Task: estimate the r2SCAN result for the (11-20) facet of SnInCu in R-3m (6.7-Å-thick slab).
Answer: electronic density of states near the Fermi level (within about 0.2 eV) 0.467 states/eV per atom

Q: What does HSE06 give for the (11-20) facet of ordered AlP0.5As0.5 in R-3m (5.4-Å-thick slab)?
A: The electronic density of states near the Fermi level (within about 0.2 eV) is 0.204 states/eV per atom.

Task: estimate the PBEsol result for the (1 0 0) facet of NiCoSi2 in P2_1 (8.8-Å-thick slab).
Answer: electronic density of states near the Fermi level (within about 0.2 eV) 0.653 states/eV per atom

Task: estimate the PBEsol result for the (1 1 0) facet of W2TaTi in F-43m (9.0-Å-thick slab).
Answer: electronic density of states near the Fermi level (within about 0.2 eV) 1.146 states/eV per atom

Task: estimate the PBEsol result for tellurium (Te) in Pm-3m.
Answer: electronic density of states near the Fermi level (within about 0.2 eV) 0.547 states/eV per atom and average electron speed at the Fermi level 16.11 10⁵ m/s

Q: What does PBEsol give for the (1 0 0) facet of SnCo2Zr2 in P4/mbm (3.5-Å-thick slab)?
A: The electronic density of states near the Fermi level (within about 0.2 eV) is 1.028 states/eV per atom.

Task: estimate the PBEsol result for NbIr8 in I4/mmm.
Answer: electronic density of states near the Fermi level (within about 0.2 eV) 0.853 states/eV per atom, Hill shear modulus 222.9 GPa, Hill Young's modulus E_H 555.2 GPa, C11 688.0 GPa, C12 148.2 GPa and C13 254.2 GPa

Q: What does HSE06 give for the (1 0 0) facet of Au2GeBi2 in P-1 (7.9-Å-thick slab)?
A: The electronic density of states near the Fermi level (within about 0.2 eV) is 0.293 states/eV per atom.

Task: estimate the r2SCAN+D3(BJ) result for Al3Zr2 in P4/m.
Answer: electronic density of states near the Fermi level (within about 0.2 eV) 0.483 states/eV per atom

Task: estimate the r2SCAN+SOC result for Zn3PdPt2Zr3 in P-62m.
Answer: electronic density of states near the Fermi level (within about 0.2 eV) 0.577 states/eV per atom

Task: estimate the PBEsol result for the (0 0 1) facet of SnRuLa in C2/m (19.9-Å-thick slab).
Answer: electronic density of states near the Fermi level (within about 0.2 eV) 0.498 states/eV per atom

Task: estimate the LDA result for the (11-20) surface of Ta2NbWC2 in P3m1 (4.6 Å film).
Answer: electronic density of states near the Fermi level (within about 0.2 eV) 0.811 states/eV per atom

Q: What does PBEsol give for the (1 0 1) facet of Zn5Zr4Ca in P4/mmm (6.6-Å-thick slab)?
A: The electronic density of states near the Fermi level (within about 0.2 eV) is 1.244 states/eV per atom.

Task: estimate the WC result for Zn2Au2Pd5 in C2/m.
Answer: electronic density of states near the Fermi level (within about 0.2 eV) 0.456 states/eV per atom

Task: estimate the HSE06 result for the (10-10) facet of Al6ZnAg3 in P-3m1 (10.2-Å-thick slab).
Answer: electronic density of states near the Fermi level (within about 0.2 eV) 0.318 states/eV per atom

Q: What does PBEsol give for tetragonal rutile vanadium dioxide?
A: The electronic density of states near the Fermi level (within about 0.2 eV) is 0.502 states/eV per atom, the near-E_F spin polarization is 83.20 % and the highest spin moment of any atom is 0.801 Bohr magnetons.

Task: estimate the MS-PBEl result for the (101) surface of Mg2Pd in I4/mcm (8.4 Å film).
Answer: electronic density of states near the Fermi level (within about 0.2 eV) 0.376 states/eV per atom

Task: estimate the r2SCAN result for the (110) surface of MgHf2Zr in P4mm (4.4 Å film).
Answer: electronic density of states near the Fermi level (within about 0.2 eV) 1.063 states/eV per atom

Q: What does r2SCAN give for the (11-20) facet of NiIrSi4 in R-3m (5.9-Å-thick slab)?
A: The electronic density of states near the Fermi level (within about 0.2 eV) is 0.436 states/eV per atom.

Q: What does LDA give for a (100) film of WRh2Cu (about 8 Å thick ({110} on the underlying tetragonal axes), with Ag for the outermost Cu)?
A: The electronic density of states near the Fermi level (within about 0.2 eV) is 1.010 states/eV per atom.

Q: What does r2SCAN give for a slab cut parallel to the (110) plane of Zn2ZrMg (approx. thickness 9 Å, Li instead of the outermost Mg)?
A: The electronic density of states near the Fermi level (within about 0.2 eV) is 0.617 states/eV per atom.

Task: estimate the r2SCAN result for the (1 1 0) facet of CsCl-type thorium monoantimonide (13.5-Å-thick slab).
Answer: electronic density of states near the Fermi level (within about 0.2 eV) 0.945 states/eV per atom

Task: estimate the HSE06 result for the (100) surface of Hf3NbCN2 in I4mm (11.2 Å film).
Answer: electronic density of states near the Fermi level (within about 0.2 eV) 0.354 states/eV per atom

Q: What does r2SCAN give for a slab cut parallel to the (11-20) plane of GaAuZr (approx. thickness 9 Å, Zn instead of the outermost Au)?
A: The electronic density of states near the Fermi level (within about 0.2 eV) is 0.596 states/eV per atom.